DFT results

## Sn3Se4 (R-3m)
optB86b-vdW results
calculated band gap of the free-standing monolayer: 0.00 eV